Computed values

1. CdVO3 in Pnma: PBEsol+DMFT at 600 K magnetic ions' share of the states at the poorer edge of that gap 80 %
2. Mn$_{2}$O$_{5}$P in C2/c, no. 15: PBEsol+DMFT at 600 K magnetic ions' share of the states at the poorer edge of that gap 45 %
3. CaO$_{6}$Si$_{2}$V in C2/c, no. 15: PBEsol+DMFT at 600 K magnetic ions' share of the states at the poorer edge of that gap 35 %
4. Ba$_{4}$FeNbO$_{8}$ in P2$_{1}$/c, no. 14: PBEsol+DMFT at 600 K magnetic ions' share of the states at the poorer edge of that gap 0.00 %
5. Fe$_{2}$Li$_{2}$O$_{11}$Si$_{4}$ in P$\bar{1}$, no. 2: PBEsol+DMFT at 600 K magnetic ions' share of the states at the poorer edge of that gap 71 %
6. CaRuO4 in Pbcn: r2SCAN+DMFT at 600 K magnetic ions' share of the states at the poorer edge of that gap 0.00 %
7. columbite-type NiO$_{6}$V$_{2}$: PBEsol+DMFT at 600 K magnetic ions' share of the states at the poorer edge of that gap 4 %
8. Ba$_{3}$Ni$_{2}$O$_{6}$ in I4/mmm, no. 139: r2SCAN+DMFT at 600 K magnetic ions' share of the states at the poorer edge of that gap 0.00 %
9. wolframite-type NiO$_{4}$W: r2SCAN+DMFT at 600 K magnetic ions' share of the states at the poorer edge of that gap 7 %
10. schafarzikite-type NiO$_{4}$Sb$_{2}$: PBEsol+DMFT at 600 K magnetic ions' share of the states at the poorer edge of that gap 0.00 %
11. murdochite-type MnNi$_{6}$O$_{8}$: r2SCAN+DMFT at 600 K magnetic ions' share of the states at the poorer edge of that gap 16 %
12. Al$_{2}$Ba$_{3}$Fe$_{2}$Ga$_{2}$O$_{12}$ in P2$_{1}$, no. 4: PBEsol+DMFT at 600 K magnetic ions' share of the states at the poorer edge of that gap 45 %
13. Ba$_{2}$CoGe$_{2}$O$_{7}$ in C2/c, no. 15: PBEsol+DMFT at 600 K magnetic ions' share of the states at the poorer edge of that gap 0.00 %
14. rutile MnF2 in P42/mnm: PBEsol+DMFT at 600 K magnetic ions' share of the states at the poorer edge of that gap 0.00 %
15. layered perovskite O$_{4}$RuSr$_{2}$: r2SCAN+DMFT at 600 K magnetic ions' share of the states at the poorer edge of that gap 0.00 %
16. FeO$_{6}$V$_{2}$ in C2/c, no. 15: PBEsol+DMFT at 600 K magnetic ions' share of the states at the poorer edge of that gap 7 %